the learned potential PET-OMATPES, at its own relaxed structure and not DFT's run on hexagonal Ba3CoO3I2 (P-6m2) finished: volume after relaxation with a machine learning potential = 26.92 Å3/atom, MLIP formation energy (MLIP-relaxed structures) = -2.312 eV per atom, MLIP energy above competing phases (MLIP-relaxed structures) = 6 meV atom⁻¹
r²SCAN run on cubic CsSnBr3 (Pm-3m) finished: V/N = 39.6 Å3/atom
r²SCAN run on KSiH3 (R3m) finished: magnetic moment = 0.00 μB/atom
PBE run on FeCr2S4 (R-3m) finished: magnetic moment = 0.29 μB/atom [expt.: FeCr2S4 (spinel, Fd-3m): saturation moment per atom = 0.214 μB]
r²SCAN run on tetragonal AuIn5Bi (I4mm) finished: V/N = 27.2 Å3/atom
r²SCAN run on tetragonal LuZrSb (I4/mmm) finished: heat of formation = -0.84 eV per atom
r2SCAN+U run on cubic Rb2ScCrF6 (Fm-3m) finished: density = 3.85 g cm⁻³
r²SCAN run on tetragonal MgOsSi (P4/nmm) finished: density = 8.00 g cm⁻³, decomposition energy (negative if stable) = 59 meV atom⁻¹, energy of cohesion = 5.15 eV per atom, electronic DOS g(EF) = 0.32 per eV per atom